First-principles data

[PBEsol] Ba₂LaRuO₆ [P1̄], substitutional Lu on the Ba site (Lu_Ba), 25% Lu-doped (remark: not the ground state; doubtful: differences from other cells or methods may come from unequal k-meshes, smearings or other settings): maximum site-projected spin moment = 1.460 μ_B
[PBEsol] TaCoNi [I4mm]: formation energy per atom = -0.23 eV atom⁻¹
[r2SCAN] BaGaAl [P3m1]: near-Fermi-level density of states (DOS, window half-width ≈ 0.4 eV) = 0.578 states/eV per atom
[PBEsol] MgAl₆HfN₈ [C2/m], substitutional O on the N site (O_N) (site 2 of 4), on 1 of 16 sublattice sites (remark: doubtful): substitution energy = -1.90 eV
[LAK] Mg₄La₂PdPt [Amm2]: near-Fermi-level density of states (DOS, window half-width ≈ 0.4 eV) = 0.512 states/eV per atom
[PBEsol] Ti₆Pb₂O [P3̄m1], substitutional Bi on the Pb site (Bi_Pb), on 1 of 6 sublattice sites: substitution energy = -0.12 eV
[HSE06] SrSn₂O₃ [Cmcm]: reciprocal of the direction-averaged inverse hole effective mass = 0.262 m_0
[HISS] Sr3Pd4Bi2Sb2 [P-3m1], Sn substituting for Sb, 25% Sn: near-Fermi-level density of states (DOS, window half-width ≈ 0.4 eV) = 0.307 states/eV per atom
[AM05] Ba3FeNb2O9 [P-3m1]: near-Fermi-level density of states (DOS, window half-width ≈ 0.4 eV) = 0.356 states/eV per atom, spin polarization near the Fermi level = -5.67 %, maximum site-projected spin moment = 1.120 μ_B
[r2SCAN] SrAg₂Te₂ [I4/mmm], neutral Ag vacancy (V_Ag), 25-atom supercell: mean radial displacement of the defect's first coordination shell (positive outward) = -0.039 Å, largest host-atom relaxation distance = 0.068 Å
[PBEsol] K₃TiTa₂O₉ [P3̄m1], neutral O vacancy (V_O) (next to 2 Ta), 30-atom simulation cell, with respect to the elemental phases: E_form = 0.55 eV
[PBEsol+U] Ca₂Al₂O₅ [Ima2], substitutional Co on the Ca site (Co_Ca), on 1 of 8 sublattice sites: total magnetic moment per cell = 3 μ_B, maximum site-projected spin moment = 2.732 μ_B